Calculated properties

[DFT (r2SCAN)] Y2MoO3(SeO3)3 in P-1: r²SCAN energy gap without spin-orbit interaction = 3.22 eV
[DFT (r2SCAN)] Zr-Au-Al compound Zr₂Au₃Al₂ in C2/m (remark: metallic, and in good metals electrons carry most of the heat): B/G = 2.23, longitudinal wave speed cL = 4.57 km s⁻¹, transverse sound velocity = 2.42 km s⁻¹, Debye velocity = 2.70 km s⁻¹, Debye temperature (ΘD) = 306 K, minimum lattice thermal conductivity = 0.76 W/mK
[DFT (r2SCAN)] Ag₃InF₇ (silver indium fluoride) in Cm: incompressibility = 63 GPa
[DFT (r2SCAN)] Ca₃Ir₄Si₄ (calcium iridium silicide) in Immm: average interband dielectric loss factor ε″ over the 800–2500 nm band = 34